DFT results

When PbHgSe2 (space group #122) (in the CdHgSe2 lattice) is calculated with evGW0@r2SCAN, the theoretical band gap is 1.37 eV.